DFT results

Q: What does r2SCAN on r2SCAN+rVV10 geometries give for a Si atom (in SiH3; bonded to 3 H, and to Si of the surface) of reacted SiH4 (split into SiH3 (on Si) and H (on Si)) on bare Si(100), with buckled dimers (p(2×2)) (coverage 0.85 per nm²) (remark: other products may be lower)?
A: The ground-state q_Bader(Si) is 2.00 e, the QTAIM charge of Si in the presence of the core hole, including the hole's charge is 0.84 e and the increase in the adsorbate's Bader electron population with the core hole (an overestimate of the charge transfer) is 0.93.

Task: estimate the r2SCAN with HSE06 band edges result for an interstitial Fe atom (Fe_i) in zincblende AsGa (with the pure elements as reservoirs) (remark: a lower state may be missing; not checked against measurements).
Answer: formation energy for EF in the middle of the band gap 2.40 eV and energetically most favorable charge state, Fermi level halfway between VBM and CBM 1 e

Q: What does r2SCAN + Boltzmann transport with a constant mean free path give for Pt2Si2Y [I4/mmm, #139] (r2SCAN structure) (remark: this method missed its lab check)?
A: The low-field Hall coefficient R0 for H ∥ a at T = 295 K is 1.59 ×10⁻¹⁰ m³/C, the RH (ordinary, B → 0, B ∥ c, T = 295 K, negative if electron-like) is -0.165 ×10⁻¹⁰ m³/C and the direction-averaged initial slope dρ_H/dB of the ordinary Hall resistivity at 295 K (negative if electron-like) is 1.01 ×10⁻¹⁰ m³/C.

Task: estimate the HSE06 (partly with r2SCAN force constants) + T-matrix and Boltzmann transport result for Ti on Ga's site in ZnInGaO4 [R3m] (ordered model, charge +1, no free-carrier scattering, 1e20 defects/cm³, 300 K, relaxation-time approximation) (remark: the same calculation in r2SCAN missed its lab check on dopants that give free carriers; the defect's scattering is probably a little low; the real, disordered material conducts heat much less well).
Answer: vibrational frequency below which modes carry 50% of the phonon heat flux 1.8 THz and phonon mean free path Λ corresponding to a normalized cumulative thermal conductivity of 50% 180 nm

Q: What does ωB97X-D3(BJ) give for gaseous Al(OAc)2⁺ (singlet, cation of: bis(acetato)aluminium)?
A: The ZPE correction is 2.873 eV.

Q: What does ωB97M-V without VV10//ωB97X-D3(BJ) give for gaseous Sn(NEtMe) (name: (ethylmethylamido)tin)?
A: The magnitude of the dipole moment is 0.84 D.

Task: estimate the transition-state theory with Eckart tunneling on PBE0-D3(BJ)//ωB97X-D3(BJ) result for the gas-phase reaction Al(CH3CH(CH3)O)(CH3)2 + SiH3OH → Al(CH3CH(CH3)O)(OSiH3)(CH3) + CH4 (second reactant: a molecular model of a lone silanol, in its smallest model; surface modeled: silica) (remark: not checked against measurements; overstated, as the saddle lies below the reactants).
Answer: log10(k∞/cm³ molecule⁻¹ s⁻¹) at 100 °C -12.5, log10(k∞/cm³ molecule⁻¹ s⁻¹) at 200 °C -13.2, log10(k∞/cm³ molecule⁻¹ s⁻¹) at 300 °C -13.6 and log10(k∞/cm³ molecule⁻¹ s⁻¹) at 400 °C -13.9

Task: estimate the rev-vdW-DF2 result for 1L-MoS2 on polar 1L-CuInP2S6 (2×2 on 1×1 cells, the polar layer strained to fit, the polar layer's dipole away from MoS2, which lies on its side without the Cu) (remark: not checked against measurements).
Answer: valence band maximum with respect to the top-surface vacuum level -6.168 eV and conduction-band minimum (CBM) measured from the upper-surface vacuum level -5.308 eV

Q: What does r²SCAN give for a metal with a share of the trapped electrons at an O vacancy holding one H (charge -1; with two electrons trapped on metals) in amorphous multicomponent oxide with In, Ga and Zn cations in a mole ratio of 2:1:2 (remark: such values missed their lab check; a learned potential made the glass; most sites may ionize in a larger cell; some sites aren't minima in HSE06; some sites include a lasting rearrangement of the glass; most sites are probably less stable than at charge +1)?
A: The site-averaged magnitude of the ⁷¹Ga NMR quadrupolar coupling C_Q (5 such Ga sites) is 22.9 MHz, the lowest absolute value of e²qQ/h (C_Q) for ⁷¹Ga among 5 such sites occupied by gallium is 15.3 MHz, the greatest absolute value of e²qQ/h (C_Q) for ⁷¹Ga among 5 such sites occupied by gallium is 28.5 MHz and the SD (1σ) of absolute ⁷¹Ga C_Q values (5 Ga sites) is 5.4 MHz.

Task: estimate the transition-state theory on optB88-vdW//r2SCAN+rVV10 (no better than guessing on published processes) result for the initial uptake of bis(ethylcyclopentadienyl)ruthenium after the inhibitor hexamethyldisilazane (100 Pa; a layer with a one-molecule gap in each cell wherever it stays, which leaves SiOCH with none) on bare Ru(0001) vs. methylated a-SiO2 as a SiOCH model (2.8 nm⁻² Si-CH3, 1.4 nm⁻² OH) (precursor at 10 Pa) (remark: r2SCAN+rVV10 missed its lab check on sticking probabilities; first steps on ideal surfaces, not a film's selectivity; one patch of a glass that a learned potential made; the limits are for a further step that takes 1 s or no time; the slab may have a lower form; this approach missed its lab check on selectivity; uptake on Ru(0001) may be too high; uptake on SiOCH may be too high).
Answer: log10 uptake-rate ratio, Ru(0001) over SiOCH, at 150 °C (lower bound) 14.4 and upper bound on log10 of the uptake-rate ratio, Ru(0001) to SiOCH, at 150 °C 18.1

Q: What does r2SCAN+rVV10 give for a free-standing (011) film of 8 cation layers cut from polar orthorhombic (Pca21) Hf0.5Zr0.5O2 (polar axis c, Hf and Zr in alternate planes, at +1.5% biaxial strain, with 1 × (OH⁻ added on the positive face and H⁺ added on the negative face) per 39 Å² cell) (remark: not checked against measurements)?
A: The average bond length of 2-fold coordinated O at the negative polar surface is 2.06 Å, the mean Bader charge on O atoms coordinated to 2 cations on the negatively poled surface is -1.31 e, the average bond length of 3-fold coordinated O at the negative polar surface is 2.13 Å, the mean Bader charge on O atoms coordinated to 3 cations on the negatively poled surface is -1.32 e, the mean metal–OH distance for OH bonded to 2 metal atoms at the negative polar face is 2.22 Å and the ⟨q_Bader⟩ for OH coordinated by 2 cations on the negative polar face is -0.71 e.

Q: What does r2SCAN+rVV10//rev-vdW-DF2 give for the reaction Pt(acac)2(g) + SiH4(g) → PtSi(s) + 2 CH3C(O)CHCCH2(g) + H2(g) + 2 H2O(g) (acac: acetylacetonate) (remark: this method missed its lab check, putting depositions too far uphill)?
A: The electronic energy of reaction is 0.94 eV, the reaction free energy at 200 °C with each gas at 1 bar is -1.69 eV, the reaction free energy at 300 °C with each gas at 1 bar is -2.20 eV and the reaction free energy at 400 °C with each gas at 1 bar is -2.72 eV.

Q: What does DD-r2SCAN give for an interstitial H atom (H_i) in monoclinic HfO2 (net spin 0 μB at charge +1 and 1 μB at charge 0, in a metastable form at charge 0) (remark: one charge is never the lowest (negative U); such values missed their lab check)?
A: The vertical optical transition energy for electron ionization at q = 0 is 1.71 eV.

Task: estimate the r2SCAN-D4//PBE0-D3(BJ) result for the gas-phase reaction InCl3 → InCl2 + Cl (remark: not checked against measurements).
Answer: BDE at 298 K 352.8 kJ/mol

Q: What does transition-state theory on ωB97M-V//PBE0-D3(BJ) give for the gas-phase reaction SiH2I2 + NH3 → SiH2I(NH2) + HI (remark: not checked against measurements; the barrier from the reactants' complex may be much higher)?
A: The base-10 logarithm of the per-molecule reaction rate in s⁻¹ at 200 °C and p(co-reactant) = 100 Pa is 0.5, the base-10 logarithm of the per-molecule reaction rate in s⁻¹ at 300 °C and p(co-reactant) = 100 Pa is 0.9 and the base-10 logarithm of the per-molecule reaction rate in s⁻¹ at 400 °C and p(co-reactant) = 100 Pa is 1.1.

Q: What does HSE06 give for a W-for-Zr substitution (WZr) in ferroelectric orthorhombic O2Zr?
A: The shortest W–O separation, defect charge +2 is 1.81 Å, the tungsten displacement from the lattice site in the +2 charge state is 0.03 Å, the shortest W–O separation, defect charge +1 is 1.93 Å, the tungsten displacement from the lattice site in the +1 charge state is 0.04 Å, the shortest W–O separation, defect charge 0 is 2.03 Å and the tungsten displacement from the lattice site in the 0 charge state is 0.06 Å.